Simulation summary

crystal & symmetry & system & theory & bulk modulus B [GPa] \\
\hline
Ti$_{4}$Ag$_{3}$AuGa$_{8}$ & I4/mmm & - & MACE-MPA-0 (machine-learned potential) & 107 \\
Ga$_{2}$Al$_{5}$P$_{4}$Bi$_{3}$ & R3m & - & PET-OMAD-S (machine-learned potential) & 59 \\
GaAlBAs$_{2}$P & P1 & P1 order with 56% unlike pairs & PET-OMat-S+D3(BJ) (machine-learned potential) & 91 \\
MoGa$_{12}$ & Im$\bar{3}$ & - & PBEsol & 84 \\
Hf$_{3}$Ga$_{3}$Al$_{2}$ & Pmmm & - & HSE06 & 111 \\
Pd5Ag2Te & I4mm & - & PET-OMat-S (machine-learned potential) & 117 \\
BaRuO$_{3}$ (barium ruthenate) & P2$_{1}$/m & - & HSE06 & 131 \\
TiAg$_{2}$Al$_{5}$ & I4/mmm & - & MACE-MPA-0 (machine-learned potential) & 91 \\
Hg$_{2}$Cd$_{3}$Se$_{4}$Te & Imm2 & - & MACE-MPA-0 (machine-learned potential) & 38 \\
Zn$_{2}$Al$_{3}$GaTe$_{8}$ & C2 & - & PET-OMAD-S (machine-learned potential) & 33 \\
Ag$_{9}$Li & Pmmm & - & PET-MAD-S 1.6 (machine-learned potential) & 78 \\
Sr$_{2}$Ca$_{3}$Ir$_{2}$ & C2/m & - & PET-OMat-S (machine-learned potential) & 33 \\
Ga2Al5Bi7 & R3m & - & PET-OMat-S (machine-learned potential) & 37 \\
LaFeCN & P4/nmm & - & PET-OMat-S (machine-learned potential) & 168 \\
BaSn$_{3}$O$_{4}$ & P$\bar{6}$2c & - & PBEsol & 42 \\
CSe2 & Pa-3 & - & rVV10 & 10 \\
Hf$_{2}$Co$_{3}$NiSi$_{4}$ & P$\bar{4}$m2 & - & PET-OMat-S (machine-learned potential) & 182 \\
MgCd$_{2}$ZnTe$_{4}$ & P$\bar{4}$2m & - & PBEsol & 42 \\
MnCoNi2B4 & Pm & - & PET-OMat-S (machine-learned potential) & 260 \\
Pt$_{7}$In & Fm$\bar{3}$m & - & r2SCAN & 246 \\
AgScTe$_{2}$ & I$\bar{4}$2d & - & r2SCAN & 41 \\
Pt$_{2}$Pd$_{3}$Cu & P4/mmm & - & PBEsol & 226 \\
Sc$_{2}$Y$_{2}$GaN$_{5}$ & R$\bar{3}$m & on the lattice of Sc2In2GaN5 & HSE06 & 258 \\
ErNiSb & F$\bar{4}$3m & on the lattice of ErNiBi & PET-OMat-S (machine-learned potential) & 70 \\